Simulation summary

* clean Ni(111), ordered monolayer of the sulfonic acid C6H6O3S (R-SO3H → RSO3* + ½ H2, R = phenyl), 3.85 molecules per nm², 2 per cell: BEEF-vdW on rev-vdW-DF2 geometries (remark: not checked against measurements; uncertain by about 0.2 μB) change in the ferromagnetic slab's spin magnetic moment on monolayer formation 0.2 μB per molecule